Calculated properties

triclinic Au$_2$SbAsS$_4$ in P1, #1 | HSE06 (remark: doubtful: it includes the strain energy of another functional's geometry) | alloy formation enthalpy from the P$\bar{1}$ parent compounds AuSbS$_2$ and AuAsS$_2$ 4.262 meV per atom